Calculated properties

According to r²SCAN, LiCu₄Br₅ (space group Imm2, No. 44) has an energy of formation of -0.61 eV per atom.